First-principles data

We ran r2SCAN+rVV10 on melt-quenched amorphous Si0.77Y0.18B0.05O0.884N0.667 (remark: a learned potential made the glass) and found that its harmonic heat capacity (500 K) is 0.818 J/(g K) and its harmonic heat capacity (600 K) is 0.871 J/(g K).
When amorphous W58Ni28Si14 is calculated with r2SCAN (remark: a learned potential made the glass), the harmonic heat capacity (500 K) is 0.191 J/(g K) and the harmonic heat capacity (600 K) is 0.192 J/(g K).
When melt-quenched amorphous B19C61N8H12 (at.%, 2.647 g/cm3) is calculated with r2SCAN+rVV10 (remark: a learned potential made the glass; the glass is under strong stress), the harmonic heat capacity (500 K) is 1.38 J/(g K) and the harmonic heat capacity (600 K) is 1.57 J/(g K).
We ran r2SCAN+rVV10 on melt-quenched amorphous As11Sb10Se79 (remark: a learned potential made the glass) and found that its harmonic heat capacity (500 K) is 0.296 J/(g K) and its harmonic heat capacity (600 K) is 0.298 J/(g K).
We ran r2SCAN+rVV10 on melt-quenched amorphous Ag10Ge17S73 (remark: a learned potential made the glass) and found that its harmonic heat capacity (100 K) is 0.289 J/(g K), its harmonic heat capacity (150 K) is 0.371 J/(g K), its harmonic heat capacity (200 K) is 0.423 J/(g K), its harmonic heat capacity (250 K) is 0.456 J/(g K), its harmonic heat capacity (300 K) is 0.477 J/(g K) and its harmonic heat capacity (400 K) is 0.500 J/(g K).
We ran r2SCAN on a-Co47Fe13Hf13B27 (remark: a learned potential made the glass) and found that its harmonic heat capacity (100 K) is 0.180 J/(g K), its harmonic heat capacity (150 K) is 0.250 J/(g K), its harmonic heat capacity (200 K) is 0.295 J/(g K), its harmonic heat capacity (250 K) is 0.324 J/(g K), its harmonic heat capacity (300 K) is 0.344 J/(g K) and its harmonic heat capacity (400 K) is 0.368 J/(g K).
When melt-quenched amorphous In11Sn7Te30Se52 is calculated with r2SCAN+rVV10 (remark: a learned potential made the glass), the harmonic heat capacity (100 K) is 0.194 J/(g K), the harmonic heat capacity (150 K) is 0.220 J/(g K), the harmonic heat capacity (200 K) is 0.232 J/(g K), the harmonic heat capacity (250 K) is 0.237 J/(g K), the harmonic heat capacity (300 K) is 0.241 J/(g K) and the harmonic heat capacity (400 K) is 0.244 J/(g K).
We ran r2SCAN+rVV10 on melt-quenched amorphous Si0.7Mg0.3O1.016N0.456 (remark: a learned potential made the glass) and found that its harmonic heat capacity (500 K) is 0.997 J/(g K) and its harmonic heat capacity (600 K) is 1.06 J/(g K).
When melt-quenched amorphous Ge23Sb23Te54 is calculated with r2SCAN+rVV10 (remark: a learned potential made the glass), the harmonic heat capacity (100 K) is 0.180 J/(g K), the harmonic heat capacity (150 K) is 0.200 J/(g K), the harmonic heat capacity (200 K) is 0.208 J/(g K), the harmonic heat capacity (250 K) is 0.212 J/(g K), the harmonic heat capacity (300 K) is 0.214 J/(g K) and the harmonic heat capacity (400 K) is 0.216 J/(g K).
We ran r2SCAN+rVV10 on amorphous La50Zr50 oxynitride with 25% N (remark: a learned potential made the glass) and found that its harmonic heat capacity (500 K) is 0.421 J/(g K) and its harmonic heat capacity (600 K) is 0.431 J/(g K).
We ran r2SCAN+rVV10 on melt-quenched amorphous (In2O3)0.835(WO3)0.165 (remark: a learned potential made the glass) and found that its harmonic heat capacity (500 K) is 0.405 J/(g K) and its harmonic heat capacity (600 K) is 0.417 J/(g K).
When melt-quenched amorphous (HfO2)0.689(TiO2)0.219(La2O3)0.093 is calculated with r2SCAN+rVV10 (remark: a learned potential made the glass), the harmonic heat capacity (100 K) is 0.134 J/(g K), the harmonic heat capacity (150 K) is 0.199 J/(g K), the harmonic heat capacity (200 K) is 0.250 J/(g K), the harmonic heat capacity (250 K) is 0.288 J/(g K), the harmonic heat capacity (300 K) is 0.315 J/(g K) and the harmonic heat capacity (400 K) is 0.350 J/(g K).
When melt-quenched amorphous Sb21Te18S61 is calculated with r2SCAN+rVV10 (remark: a learned potential made the glass), the harmonic heat capacity (100 K) is 0.233 J/(g K), the harmonic heat capacity (150 K) is 0.284 J/(g K), the harmonic heat capacity (200 K) is 0.313 J/(g K), the harmonic heat capacity (250 K) is 0.329 J/(g K), the harmonic heat capacity (300 K) is 0.339 J/(g K) and the harmonic heat capacity (400 K) is 0.350 J/(g K).
When melt-quenched amorphous (ZrO2)0.79(SiO2)0.21 is calculated with r2SCAN+rVV10 (remark: a learned potential made the glass), the harmonic heat capacity (100 K) is 0.188 J/(g K), the harmonic heat capacity (150 K) is 0.296 J/(g K), the harmonic heat capacity (200 K) is 0.381 J/(g K), the harmonic heat capacity (250 K) is 0.444 J/(g K), the harmonic heat capacity (300 K) is 0.492 J/(g K) and the harmonic heat capacity (400 K) is 0.555 J/(g K).
We ran r2SCAN+rVV10 on melt-quenched amorphous Si0.9B0.1O0.653N0.865 (remark: a learned potential made the glass) and found that its harmonic heat capacity (100 K) is 0.190 J/(g K), its harmonic heat capacity (150 K) is 0.343 J/(g K), its harmonic heat capacity (200 K) is 0.482 J/(g K), its harmonic heat capacity (250 K) is 0.605 J/(g K), its harmonic heat capacity (300 K) is 0.710 J/(g K) and its harmonic heat capacity (400 K) is 0.871 J/(g K).
We ran r2SCAN on a-Zr67La14B19 (remark: a learned potential made the glass) and found that its harmonic heat capacity (100 K) is 0.193 J/(g K), its harmonic heat capacity (150 K) is 0.232 J/(g K), its harmonic heat capacity (200 K) is 0.254 J/(g K), its harmonic heat capacity (250 K) is 0.268 J/(g K), its harmonic heat capacity (300 K) is 0.276 J/(g K) and its harmonic heat capacity (400 K) is 0.286 J/(g K).
When melt-quenched amorphous Si0.58Al0.3Zr0.12O1.023N0.551 is calculated with r2SCAN+rVV10 (remark: a learned potential made the glass), the harmonic heat capacity (500 K) is 0.867 J/(g K) and the harmonic heat capacity (600 K) is 0.921 J/(g K).
We ran r2SCAN+rVV10 on melt-quenched amorphous Si8B9C78N5 (at.%, 3.133 g/cm3) (remark: a learned potential made the glass; the glass is under strong stress) and found that its harmonic heat capacity (100 K) is 0.0832 J/(g K), its harmonic heat capacity (150 K) is 0.210 J/(g K), its harmonic heat capacity (200 K) is 0.368 J/(g K), its harmonic heat capacity (250 K) is 0.534 J/(g K), its harmonic heat capacity (300 K) is 0.697 J/(g K) and its harmonic heat capacity (400 K) is 0.977 J/(g K).
When a-Co61Ti18Zr11Hf10 is calculated with r2SCAN (remark: a learned potential made the glass), the harmonic heat capacity (100 K) is 0.213 J/(g K), the harmonic heat capacity (150 K) is 0.272 J/(g K), the harmonic heat capacity (200 K) is 0.300 J/(g K), the harmonic heat capacity (250 K) is 0.314 J/(g K), the harmonic heat capacity (300 K) is 0.323 J/(g K) and the harmonic heat capacity (400 K) is 0.332 J/(g K).
We ran r2SCAN+rVV10 on melt-quenched amorphous Sb13Te49S38 (remark: a learned potential made the glass) and found that its harmonic heat capacity (500 K) is 0.270 J/(g K) and its harmonic heat capacity (600 K) is 0.272 J/(g K).
When amorphous Al77Y23 oxide is calculated with r2SCAN+rVV10 (remark: a learned potential made the glass), the harmonic heat capacity (500 K) is 0.813 J/(g K) and the harmonic heat capacity (600 K) is 0.851 J/(g K).
We ran r2SCAN+rVV10 on melt-quenched amorphous (B2O3)0.45(Al2O3)0.32(Y2O3)0.23 (remark: a learned potential made the glass) and found that its harmonic heat capacity (500 K) is 0.851 J/(g K) and its harmonic heat capacity (600 K) is 0.904 J/(g K).
When amorphous Zr70La30 oxynitride with 20% N is calculated with r2SCAN+rVV10 (remark: a learned potential made the glass), the harmonic heat capacity (100 K) is 0.171 J/(g K), the harmonic heat capacity (150 K) is 0.257 J/(g K), the harmonic heat capacity (200 K) is 0.321 J/(g K), the harmonic heat capacity (250 K) is 0.367 J/(g K), the harmonic heat capacity (300 K) is 0.399 J/(g K) and the harmonic heat capacity (400 K) is 0.439 J/(g K).
When melt-quenched amorphous Al0.62Hf0.38O1.25N0.293 is calculated with r2SCAN+rVV10 (remark: a learned potential made the glass), the harmonic heat capacity (500 K) is 0.500 J/(g K) and the harmonic heat capacity (600 K) is 0.522 J/(g K).
We ran r2SCAN+rVV10 on amorphous B42C41Si10H7 at 2.721 g/cm³ (remark: a learned potential made the glass; the glass is under strong stress) and found that its harmonic heat capacity (100 K) is 0.138 J/(g K), its harmonic heat capacity (150 K) is 0.316 J/(g K), its harmonic heat capacity (200 K) is 0.512 J/(g K), its harmonic heat capacity (250 K) is 0.704 J/(g K), its harmonic heat capacity (300 K) is 0.880 J/(g K) and its harmonic heat capacity (400 K) is 1.17 J/(g K).
We ran r2SCAN+rVV10 on amorphous Ta48Hf26La15Nb11 oxide (remark: a learned potential made the glass) and found that its harmonic heat capacity (500 K) is 0.357 J/(g K) and its harmonic heat capacity (600 K) is 0.370 J/(g K).
We ran r2SCAN+rVV10 on amorphous Hf70Al30 oxynitride with 50% N (remark: a learned potential made the glass) and found that its harmonic heat capacity (100 K) is 0.116 J/(g K), its harmonic heat capacity (150 K) is 0.173 J/(g K), its harmonic heat capacity (200 K) is 0.221 J/(g K), its harmonic heat capacity (250 K) is 0.259 J/(g K), its harmonic heat capacity (300 K) is 0.288 J/(g K) and its harmonic heat capacity (400 K) is 0.326 J/(g K).
We ran r2SCAN+rVV10 on melt-quenched amorphous Hf0.67Mg0.33O1.364N0.204 (remark: a learned potential made the glass) and found that its harmonic heat capacity (100 K) is 0.127 J/(g K), its harmonic heat capacity (150 K) is 0.194 J/(g K), its harmonic heat capacity (200 K) is 0.248 J/(g K), its harmonic heat capacity (250 K) is 0.288 J/(g K), its harmonic heat capacity (300 K) is 0.318 J/(g K) and its harmonic heat capacity (400 K) is 0.355 J/(g K).
We ran r2SCAN+rVV10 on melt-quenched amorphous Si45N55 (at.%, 3.016 g/cm3) (remark: a learned potential made the glass) and found that its harmonic heat capacity (100 K) is 0.157 J/(g K), its harmonic heat capacity (150 K) is 0.311 J/(g K), its harmonic heat capacity (200 K) is 0.457 J/(g K), its harmonic heat capacity (250 K) is 0.585 J/(g K), its harmonic heat capacity (300 K) is 0.693 J/(g K) and its harmonic heat capacity (400 K) is 0.853 J/(g K).
When amorphous Si54Al26Y14B6 oxynitride with 45% N is calculated with r2SCAN+rVV10 (remark: a learned potential made the glass), the harmonic heat capacity (100 K) is 0.201 J/(g K), the harmonic heat capacity (150 K) is 0.340 J/(g K), the harmonic heat capacity (200 K) is 0.462 J/(g K), the harmonic heat capacity (250 K) is 0.566 J/(g K), the harmonic heat capacity (300 K) is 0.651 J/(g K) and the harmonic heat capacity (400 K) is 0.776 J/(g K).
When melt-quenched amorphous Ge32Te18Se12S38 is calculated with r2SCAN+rVV10 (remark: a learned potential made the glass), the harmonic heat capacity (500 K) is 0.355 J/(g K) and the harmonic heat capacity (600 K) is 0.359 J/(g K).
We ran r2SCAN+rVV10 on melt-quenched amorphous (Al2O3)0.449(ZrO2)0.348(MgO)0.203 (remark: a learned potential made the glass) and found that its harmonic heat capacity (100 K) is 0.208 J/(g K), its harmonic heat capacity (150 K) is 0.353 J/(g K), its harmonic heat capacity (200 K) is 0.476 J/(g K), its harmonic heat capacity (250 K) is 0.574 J/(g K), its harmonic heat capacity (300 K) is 0.650 J/(g K) and its harmonic heat capacity (400 K) is 0.752 J/(g K).